compound & symmetry & functional & elastic Debye temperature [K] \\
\hline
Na$_{2}$MgZnAs$_{2}$ & P-4m2 & PBEsol & 275.6 \\